* V2Nb2MoWP6 (R3): GGA-PBEsol DOS within ~0.4 eV of E_F 0.446 states/eV per atom, shear modulus (VRH average) 132.1 GPa, Young's modulus E in the Hill approximation 327.3 GPa, C11 308.7 GPa, C12 108.4 GPa, C13 167.3 GPa
* V5Al (Cmmm), at 15 GPa: GGA-PBEsol average volume per atom 12.4 Å^3/atom